compound & system & method & remark & ¹⁷O quadrupolar coupling constant C_Q [MHz] \\
\hline
amorphous InGaZnO4 (cooled at 270 K/ps) & O atom (bonded to 2 Ga and 1 Zn at 1.86 to 2.10 Å), defect-free, quenched sample 8 & r2SCAN with semicore states & such values missed their lab check; a learned potential made the glass; the sign means little, as η is near 1 & 2.63 \\